First-principles data

* Po6Bi2As4Se3 (C2/m): rev-vdW-DF2 alloy formation enthalpy from the R-3m parent compounds Po2As2Se and Po2Bi2Se 18.71 meV per atom
* Po6Bi5AsSe3 (No. 8): HSE06+D3(BJ) (remark: doubtful: it includes the strain energy of another functional's geometry) alloy formation enthalpy from the R-3m parent compounds Po2As2Se and Po2Bi2Se 9.010 meV per atom